CdPtF₆ (R3̄m) | PBEsol | wavenumber of the lowest-lying optical phonon at the Brillouin zone centre (negative if imaginary) -51.54 1/cm